the water-solvated [Ag(C2HO4)(H2O)2] complex (distorted T-shaped, singlet, ligand bound by 1 carboxyl O, protonated at carboxyl O; ligand, in any protonation state: oxalate) was studied in ωB97M-V/SMD//B3LYP-D4 with no outer waters, where its intrinsic atomic orbital charge on Ag equals 0.76 e, its intrinsic atomic orbital charge on the oxalate ligand equals -0.81 e, its mean intrinsic atomic orbital charge per water ligand equals 0.02 e and its intrinsic atomic orbital charge on the most positive H equals 0.434 e.